r2SCAN+rVV10 predicts that C19H11NO2 [Pc] has an electron density of states mass of 7.5 m_e, an effective density of conduction states at 300 K of 5.2e+20 per cm³, a distance to the next conduction band of 0.00 eV, a hole mass of 3.2 m_e, a hole density of states mass of 2.7 m_e and an effective density of valence states at 300 K of 1.1e+20 per cm³.

r2SCAN+U+rVV10 predicts that K2LiCoCl6 [P-3m1] has an electron density of states mass of 6.0 m_e, an effective density of conduction states at 300 K of 3.7e+20 per cm³, a distance to the next conduction band of 0.22 eV, a hole mass of 1.7 m_e, a hole density of states mass of 1.7 m_e and an effective density of valence states at 300 K of 5.6e+19 per cm³.